Simulation summary

[HSE06 hybrid DFT] tetragonal Pt8In intermetallic [No. 139], (100)-oriented surface, 8.4 Å slab: mean density of states in a window of roughly ±0.2 eV centred on EF = 0.792 states/eV per atom